crystal, case, method, remark, maximum Si-H bond length within the adsorbate [Å], Si–Si bond length in the adsorbate [Å]
Si2H6 on Br-precovered Mo(110) (6.2 Br/nm²), slab cell with a surface area of 1.12 nm², rev-vdW-DF2, "an adsorbed state may be short-lived; only a state on top of the layer, and a chemisorbed one may have been missed; it may split as it lands", 1.50, 2.34